Compound  Space group  Theory  Result
Ca₅Sb₂Te₂  Cmce  DFT (r2SCAN)  formation energy -1.51 eV/atom
LaSbO₄  Pbcn  DFT (r2SCAN)  r2SCAN phonon thermal conductivity in the a direction at 300 K from Boltzmann transport theory 2.98 W/m-K; b-axis lattice thermal conductivity at 300 K from the Boltzmann transport equation with r2SCAN 2.79 W/m-K; κ_L,c(300 K) from DFT (r2SCAN) + phonon BTE 2.34 W/m-K; r2SCAN BTE mean free path Λ_50 at 50% thermal conductivity accumulation at 300 K 19.5 nm; average lattice thermal conductivity κ_L at 300 K without isotope scattering (Boltzmann transport equation, r2SCAN) 2.81 W/m-K; four-phonon scattering rate of heat-carrying phonons normalized to their total rate at 300 K (Boltzmann equation, r2SCAN functional) 7.0 %